Calculated properties

cesium calcium copper bromide Cs2CaCuBr5 [Cmc2_1, #36]; r2SCAN+rVV10; calculated direct gap E_g^dir 2.53 eV
Co2O3F [Cmcm, #63]; DFT-HSE06; calculated direct gap E_g^dir 1.02 eV